DFT results

Q: What does a mean-field microkinetic model on r2SCAN+rVV10//rev-vdW-DF2 (worse than guessing on published processes) give for thermal ALD of Cu on Cu(111) from Cu(dmap)2, then B2H6 (doses: 10 Pa for 2 s then 100 Pa for 10 s, with 5 s purges, dmap: 1-dimethylamino-2-propoxide) (remark: this model missed its lab check; the precursor already loosens a ligand as it lands; the model has no sink for the precursor's carbon, so any that stays limits growth; unlimited, CVD-like growth from an endless supply of gas, with solid B13C2 favoured)?
A: The net areal density of Cu atoms added per cycle at 300 °C is 82000 atoms/nm².